Simulation summary

Formula	Case	Method	Remark	E_seg at the most stable site (reference: most stable site in bulk Ir, negative = bound) [eV]
Ru at the Σ9 (114)[1-10] symmetric tilt boundary in face-centred cubic Ir	with 0.8 solute atoms per square nanometre	r2SCAN meta-GGA	this method missed its lab check; a lower structure may exist; the solute's site lies off the boundary plane	0.00